First-principles data

Calculations on C₁₂H₇BrCl₂O₃S [P-1] with r²SCAN+rVV10 yield a m_e* of 11.00 m_e. Calculations on BaBr₆Na₄ [Cmcm] with r²SCAN+rVV10 yield a m_e* of 0.95 m_e.